First-principles data

formula & space group & method & average DOS within approximately ±0.2 eV of the Fermi level [states/eV per atom] \\
\hline
monoclinic ZrTa2Nb2 & C2/m, No. 12 & optB88-vdW & 1.571 \\
trigonal Co2Ga2Ge & P-3m1, No. 164 & DFT (LDA) & 0.622 \\